First-principles data

trigonal Fe2 O6 Y1 in P-31m, #162 by HSEsol → computed E_g 0.0 eV